Calculated properties

| formula | symmetry | system | method | result |
|---|---|---|---|---|
| CaTc₂O₈ | P3̄m1, trigonal | - | r2SCAN+rVV10 | mean atomic volume 15.3 Å³ per atom |
| SnPtO₄ | P2/m, monoclinic | - | AM05 | formation energy -1.09 eV per atom |
| NbTa₂C₂ | R3̄m, rhombohedral | - | DFT-r2SCAN | basal-plane ρe-ph at room temperature 19.56 μΩ·cm; phonon contribution to the c-axis resistivity at room temperature 10.69 μΩ·cm; electron-phonon coupling constant λ 0.419; electronic MFP λe (T = 300 K) 8.736 nm |
| LaInS₃ | Pnma, orthorhombic | - | DFT (LDA) | mean atomic volume 22.4 Å³ per atom |
| cesium lead bromide | I4/mcm, tetragonal | +1.6% biaxial (110) strain at constant perpendicular cell length | DFT-r2SCAN | average nearest-neighbor distance 3.173 angstrom; d_min(Pb–first shell) 2.998 angstrom; first-shell Pb bond distance (max.) 3.061 angstrom |
| BeCd₂HgTe₄ | I4̄2m, tetragonal | - | DFT-PBEsol | mean atomic volume 30.6 Å³ per atom |
| SrAu2MgSn | I-4m2 | - | DFT-PBEsol | room-temperature resistivity 23.8 μΩ·cm |
| PdAu₄Sn | C2/m, monoclinic | under biaxial strain of +2.25% in the (010) plane | WC | density of states within about 0.2 eV of the Fermi energy 0.356 states/eV per atom |